Compound	Space group	Functional	Number of 2p electrons per oxygen atom in filled states	Occupied O 2p band center relative to the Fermi level [eV]
InO₂₀Ru₄Sr₁₀	I4/m	DFT (r2SCAN)	5.1	-3.72